Computed values

HSE06 run on Ga on As's site near the interface of pseudomorphic Al0.25Ga0.75As on GaAs(001), 4.9 Å into the Al0.25Ga0.75As from interface 1, at a site bonded to 1 Al + 3 Ga (remark: one site in one model; this method missed its lab check) finished: isotropic 69Ga hyperfine splitting constant of the atom bearing the most spin density, in the +1 charge state = -93.3 MHz
HSE06 run on dangling bond on a Ga atom back-bonded to two As and one O, near the interface between Al2O3 and GaAs(001) terminated by Ga, 0.5 Å into the GaAs from interface 2, the lower cation-terminated (001) face of GaAs against Al2O3 (remark: one site in one model; this method missed its lab check) finished: isotropic 69Ga hyperfine splitting constant of the atom bearing the most spin density, in the 0 charge state = 2638.7 MHz
HSE06 run on V_N near the interface of coherently strained Al0.25Ga0.75N on GaN(0001), 4.2 Å into the GaN from interface 1, the Ga face, (0001), of GaN against Al0.25Ga0.75N, at a site bonded to 4 Ga (remark: one site in one model; this method missed its lab check) finished: isotropic 69Ga hyperfine splitting constant of the atom bearing the most spin density, in the 0 charge state = 835.9 MHz
HSE06 run on unsaturated Ga bond with As_2O back-bonds near the interface of Al2O3 on cation-terminated In0.5Ga0.5As(001), 0.3 Å into the In0.5Ga0.5As from interface 2, the lower cation-terminated (001) face of In0.5Ga0.5As against Al2O3 (remark: one site in one model; this method missed its lab check) finished: isotropic 69Ga hyperfine splitting constant of the atom bearing the most spin density, in the 0 charge state = 3117.5 MHz
HSE06 run on nitrogen vacancy near the Al2O3/GaN(0001) interface, 3.5 Å into the GaN from interface 2, the N face, (000-1), of GaN against Al2O3, at a site bonded to 4 Ga (remark: one site in one model; this method missed its lab check) finished: isotropic 69Ga hyperfine splitting constant of the atom bearing the most spin density, in the 0 charge state = 777.7 MHz
HSE06 run on nitrogen vacancy near the Al2O3/Al0.25Ga0.75N(0001) interface, 1.5 Å into the Al0.25Ga0.75N from interface 1, the Ga face, (0001), of Al0.25Ga0.75N against Al2O3, at a site bonded to 1 Al + 3 Ga (remark: one site in one model; the defect moves or rebonds away from this site; this method missed its lab check) finished: isotropic 69Ga hyperfine splitting constant of the atom bearing the most spin density, in the +2 charge state = 1955.0 MHz